Computed values

We ran r²SCAN on Ni3MgLi2H9 in P-3m1, #164 and found that its a-axis length is 4.594 Å, its lattice constant c is 5.614 Å, its mass density is 3.615 g/cm³, its mean nearest-neighbour (NN) spacing is 1.744 Å, its minimum first-shell distance around Li is 2.213 Å and its d_max from Li to its first coordination shell is 2.373 Å.
As measured, Fe2Si (phase not stated) at ambient pressure has a density of 7 g/cm³. We ran PBEsol on diiron silicide (Fe2Si) in P-62m, #189 (at 1.5 GPa) and found that its a-axis length is 6.486 Å, its lattice constant c is 2.685 Å, its mass density is 7.117 g/cm³, its mean nearest-neighbour (NN) spacing is 2.353 Å, its minimum first-shell distance around Fe is 2.307 Å and its d_max from Fe to its first coordination shell is 2.685 Å.
When Mn2BaPAs in I4mm, #107 is calculated with PBEsol, the a-axis length is 3.792 Å, the lattice constant c is 12.91 Å, the mass density is 6.315 g/cm³ and the mean nearest-neighbour (NN) spacing is 2.477 Å.
When Al5Ag4Ni in P3m1, #156 is calculated with r²SCAN, the a-axis length is 2.880 Å, the lattice constant c is 21.75 Å, the mass density is 6.644 g/cm³ and the mean nearest-neighbour (NN) spacing is 2.668 Å.
We ran HSE06 on TiMg6O8 in Fm-3m, #225 and found that its a-axis length is 8.418 Å, its mass density is 3.581 g/cm³ and its mean nearest-neighbour (NN) spacing is 2.031 Å.
In experiments on In (I4/mmm), a = 3.252, c = 4.946 Å (tetragonal, 299 K). We ran r²SCAN on bct indium (remark: doubtful: the cell's symmetry or starting geometry may have kept it from a lower structure) and found that its a-axis length is 3.394 Å, its lattice constant c is 4.573 Å and its mean nearest-neighbour (NN) spacing is 3.315 Å.
When Ni4YB in P6/mmm, #191 (at 5 GPa) is calculated with r²SCAN, the a-axis length is 4.902 Å, the lattice constant c is 6.827 Å, the mass density is 7.819 g/cm³, the mean nearest-neighbour (NN) spacing is 2.219 Å, the minimum first-shell distance around B is 2.012 Å and the d_max from B to its first coordination shell is 2.012 Å.
When Fe2Mn2Sc4Si3Ge in Pm, #6 (+1.5% biaxial strain in the (010) plane) is calculated with r²SCAN, the a-axis length is 6.778 Å, the lattice parameter b is 3.768 Å, the lattice constant c is 7.790 Å, the mass density is 4.660 g/cm³, the mean nearest-neighbour (NN) spacing is 2.580 Å and the minimum first-shell distance around Ge is 2.532 Å.
We ran r2SCAN+D3(BJ) on CH3N3O2Se in P-1 (at 2 GPa) and found that its a-axis length is 5.560 Å, its lattice parameter b is 5.855 Å, its lattice constant c is 7.303 Å, its mass density is 2.638 g/cm³, its mean nearest-neighbour (NN) spacing is 1.265 Å and its minimum first-shell distance around O is 1.609 Å.
We ran r²SCAN on Au2Ag4Pd3Mn2 in C2/m, #12 (spins ferromagnetic) and found that its a-axis length is 8.878 Å, its lattice parameter b is 4.021 Å, its lattice constant c is 10.43 Å, its mass density is 11.67 g/cm³, its mean nearest-neighbour (NN) spacing is 2.793 Å and its angle β between the conventional lattice vectors a and c is 106.5 deg.
We ran HSE06+D3 on monoclinic benzene (C6H6) (at 1 GPa) and found that its a-axis length is 5.472 Å, its lattice parameter b is 5.418 Å, its lattice constant c is 7.563 Å, its mass density is 1.234 g/cm³, its mean nearest-neighbour (NN) spacing is 1.082 Å and its minimum first-shell distance around H is 1.082 Å.
We ran r²SCAN on Sn5S2SeTe2 in R-3m (at 8 GPa) and found that its a-axis length is 4.147 Å, its lattice constant c is 49.89 Å, its mass density is 6.648 g/cm³, its mean nearest-neighbour (NN) spacing is 2.883 Å, its minimum first-shell distance around Te is 3.031 Å and its d_max from Te to its first coordination shell is 3.033 Å.